First-principles data

According to ωB97M-V//ωB97X-D3(BJ), the gas-phase dissociation BH(AsH3)⁻ (rearranged) → BH⁻ + AsH3 (remark: not checked against measurements) has a dissociation energy at 0 K of 3.90 eV.
At the rev-vdW-DF2 level, Co(acac) adsorbed on Si-terminated CoSi2(111) (acac: acetylacetonate) shows a net Bader charge on the adsorbate of -0.86 e, a work function change on adsorption (one adsorbate per 1.12 nm²) of -0.65 eV and a highest harmonic wavenumber of the adsorbate of 3081 cm-1.
According to harmonic transition-state theory on optB88-vdW//rev-vdW-DF2, the reaction Rh(cod)(Cp)* → Rh(cyclo[CH2CH2CHCHCH2CHCHCH])(Cp)* + H* on Rh(111) precovered with 5.7 NH per nm² (1.57 nm² cell, cod: 1,5-cyclooctadiene) (remark: the same calculation in rev-vdW-DF2 missed its lab check on clean surfaces' barriers; may be too fast, as any rise to the separated fragments isn't counted) has a log10 of the forward rate constant in s⁻¹ (200 °C) of -0.8, a log10 of the forward rate constant in s⁻¹ (300 °C) of 1.6, a log10 of the forward rate constant in s⁻¹ (400 °C) of 3.4 and a log10 of the reaction probability per collision from the gas (300 °C, if the layer doesn't block it) of -5.9.
At the transition-state theory on rev-vdW-DF2//r2SCAN+rVV10 level, (cyclopentadienyl)trimethoxohafnium adsorbed on a-Ta$_{2}$O$_{5}$ slab with 4.7 surface OH per nm² (cell footprint 1.27 nm²) (remark: not checked against measurements; includes a rearrangement of the surface; one patch of a glass that a learned potential made; the slab has a lower form) shows a Arrhenius activation energy of molecular desorption (250 °C) of 1.67 eV, a log10 of the rate constant of molecular desorption in s⁻¹ (150 °C) of 4.6, a log10 of the rate constant of molecular desorption in s⁻¹ (250 °C) of 8.4, a log10 of the rate constant of molecular desorption in s⁻¹ (350 °C) of 11.0 and a log10 of the rate constant of molecular desorption in s⁻¹ (450 °C) of 12.8.